Computed values

CuPt2Mn (P4/mmm, No. 123) by r2SCAN => volume 14.1 Å³ per atom
SrRhSn (P4/nmm) by r2SCAN (remark: metallic, and in good metals electrons carry most of the heat) => electronic thermal conductivity by Wiedemann Franz at 300 K 20 W/(m K), bulk over shear modulus 1.95, longitudinal sound speed 3.62 km/s, transverse sound speed 2.00 km/s, mean sound speed 2.23 km/s, Debye temperature 224 K, minimum lattice thermal conductivity 0.48 W/(m K)